Calculated properties

When AlMnSi (Pnma) is calculated with r2SCAN, the heat of formation is -0.27 eV atom⁻¹. When Y3Sc2GaN6 (P4/mmm) is calculated with PBEsol, the heat of formation is -1.50 eV atom⁻¹. When GaOSc3 (Pm-3m) is calculated with r²SCAN+rVV10, the heat of formation is -1.70 eV atom⁻¹. We ran r2SCAN on Co2Sn3 (P-3m1) and found that its heat of formation is 0.17 eV atom⁻¹. When Cd2HgMgTe4 (Pmm2) is calculated with LDA, the heat of formation is -0.43 eV atom⁻¹. We ran PET-MAD-S 1.6 (machine-learned potential) on Al3CdGe2Y3 (P-62m) and found that its heat of formation is -0.62 eV atom⁻¹. When Br4CsRb (C2/m) is calculated with WC (remark: doubtful: it includes the strain energy of another functional's geometry), the heat of formation is -1.35 eV atom⁻¹. We ran PBEsol on Cs2K2CdP2 (R-3m) and found that its heat of formation is -0.33 eV atom⁻¹. When InSc2Zn (Cmcm) is calculated with optB88-vdW, the heat of formation is -0.42 eV atom⁻¹. We ran BEEF-vdW on SnTe2Zn (R-3m) and found that its heat of formation is -0.22 eV atom⁻¹. When GaMg2Sn (I4/mmm) is calculated with SCAN+rVV10, the heat of formation is -0.17 eV atom⁻¹. When CGa2NTa4 (P-3m1) is calculated with TPSS, the heat of formation is -0.61 eV atom⁻¹. When ScZrRuFe (F-43m) is calculated with PET-OMat-S (machine-learned potential), the heat of formation is -0.38 eV atom⁻¹. When CdO5Zn4 (I-4m2) is calculated with LDA (remark: doubtful: it includes the strain energy of another functional's geometry), the heat of formation is -1.60 eV atom⁻¹. We ran HSE06+D3(BJ) on Si4Ta3Te4Zr (I4mm) and found that its heat of formation is -0.64 eV atom⁻¹. We ran vdW-DF2 on Ca2SeTe (P4/mmm) and found that its heat of formation is -1.92 eV atom⁻¹. We ran SevenNet-l3i5 (machine-learned potential) on Cd4Se3Te (Cmmm) and found that its heat of formation is -0.42 eV atom⁻¹. We ran PBEsol on B2RuTi2 (P4/mbm) and found that its heat of formation is -0.94 eV atom⁻¹. We ran rSCAN on AlB2-type B2Mn (P6/mmm) (remark: doubtful: it includes the strain energy of another functional's geometry) and found that its heat of formation is -0.36 eV atom⁻¹. Experiment gives B2Mn (P6/mmm) a formation enthalpy of -94.14 kJ/mol (298 K). When Au3Ba2Ga (Pmm2) is calculated with MACE-MPA-0 (machine-learned potential), the heat of formation is -0.69 eV atom⁻¹. When HfSeTe2 (P21/m) is calculated with r²SCAN+rVV10, the heat of formation is -0.87 eV atom⁻¹. We ran HSE06 on HfRuCoGa (F-43m) and found that its heat of formation is -0.60 eV atom⁻¹. When Cs2Sn2Br2Cl3I (Amm2) is calculated with SevenNet-l3i5 (machine-learned potential), the heat of formation is -1.37 eV atom⁻¹. When Al3Hf2Zr2 (P6/mmm) is calculated with mBEEF, the heat of formation is -0.46 eV atom⁻¹.